Calculated properties

With HSE06, we obtain for GaInPSb [Pmn21, orthorhombic] (on the lattice of InGaAsSb) a density of states within about 0.2 eV of the Fermi level of 0.014 states/eV per atom.

Calculations on the Sr-Cu-Ga compound SrCu2Ga3 [P6/mmm, hexagonal] (on the lattice of SrPd2Ga3) with r²SCAN yield a density of states within about 0.2 eV of the Fermi level of 0.285 states/eV per atom, a Drude plasma energy (mean over directions) of 6.120 eV, a Drude plasma energy (in the basal plane) of 6.096 eV, a Drude plasma energy (along c) of 6.170 eV, a resistivity times mean free path, ρλ (mean over directions) of 13.17 10⁻¹⁶ Ω m² and a resistivity times mean free path, ρλ (in the basal plane) of 13.24 10⁻¹⁶ Ω m².